Calculated properties

- β-silicon nitride, In replacing Si, defects of charge -1 at 1×10²⁰ cm⁻³, no scattering by free electrons or holes, mean over crystal directions: PBEsol (partly with r2SCAN force constants) + T-matrix and Boltzmann transport (remark: the same calculation in r2SCAN missed its lab check on dopants that give free carriers; the defect's scattering is probably a little low; may not be converged in the phonon mesh; this method makes the pure crystal's conductivity far too high) phonon thermal conductivity at 300 K with defect-induced force-constant changes but no mass difference 82.1 W/m·K
- diamond-cubic germanium, substitutional Sn atom, N_defect = 1E+20 cm-3, zero defect charge: PBEsol (partly with r2SCAN force constants) + T-matrix and Boltzmann transport (remark: the same calculation in r2SCAN missed its lab check; the host's gap nearly or wholly closes in this functional) lattice thermal conductivity κ_L at 300 K for a boundary mean free path of 20 nm 6.51 W/m·K, lattice thermal conductivity κ_L at 300 K for a boundary mean free path of 100 nm 13.0 W/m·K, lattice thermal conductivity κ_L at 300 K for a boundary mean free path of 1000 nm 23.2 W/m·K